Simulation summary

gaseous Fe(dmbd)(CO)3⁺, doublet, cation of: tricarbonyl(2,3-dimethylbutadiene)iron | B2GP-PLYP-D3(BJ)//ωB97X-D3(BJ) | quartet-state electronic energy with respect to the doublet state: 1.31 eV